First-principles data

amorphous Sb45Se55; r2SCAN with HSE06's shift (remark: a learned potential made the glass); refractive index at 1550 nm: 3.527
a-Ge0.11Sb0.12Se0.77; r2SCAN with HSE06's shift (remark: a learned potential made the glass); refractive index at 1550 nm: 2.774
amorphous Sb59Se27Te14; r2SCAN with HSE06's shift (remark: a learned potential made the glass); refractive index at 1550 nm: 5.182
amorphous Sb43Te57; r2SCAN with HSE06's shift (remark: a learned potential made the glass); refractive index at 1550 nm: 4.995
a-Ge0.17As0.21Te0.62; r2SCAN with HSE06's shift (remark: a learned potential made the glass); refractive index at 1550 nm: 4.319